Calculated properties

reaction of the HF₂⁻ anion with Si(OSiH₃)F₂–OSiH₃ (model compound for SiO₂) that cleaves the Si–O linkage in water, no further explicit waters, etchant at 1 mol/L, associative path by ωB97M-V/SMD//B3LYP-D4 (remark: this method missed its lab check; with so few waters the separated reactants lie too high, so the etchant seems too reactive) => electronic energy of the third transition state relative to the separated reactants (Si-O breaks) -67.9 kJ/mol, electronic energy of the product complex relative to the separated reactants -90.9 kJ/mol
H₃O⁺-mediated hydrolysis of the Si–C bond of the SiC or SiCO model cluster Si(OH)₃-CH₂Si(OH)₃ in water, 3 further explicit waters, etchant at 1 mol/L, dissociative path by ωB97M-V/SMD//B3LYP-D4 (remark: this method missed its lab check; no saddle was found, so a constrained structure stands in for it; probably too high, as the hydronium must stay beside the bond) => electronic energy of the third transition state relative to the separated reactants (Si-O forms and H transfer) 85.4 kJ/mol
aqueous reaction of OH⁻ and N(CH₃)₄⁺ with Si(NH₂)(OH)₂-NH₂ (a model cluster for Si3N4) that breaks the Si–N bond, 3 further explicit waters, etchant at 1 mol/L, its parts already together, associative path by ωB97M-V/SMD//B3LYP-D4 (remark: this method missed its lab check) => electronic energy of the third transition state relative to the separated reactants (Si-N breaks and H transfer) -61.7 kJ/mol, electronic energy of the product complex relative to the separated reactants -120.9 kJ/mol